Calculated properties

bare Rh(100) following nitrogen adsorption, 0.9 × 10¹⁴ cm⁻² N added, 1.15 nm² cell by r2SCAN+rVV10 (remark: from a provisional projection; its electronic state is in doubt) -> mean N-Rh ICOHP (added N bonded to 4 Rh) -3.62 eV, mean N-Rh bond order ICOBI (added N bonded to 4 Rh) 0.56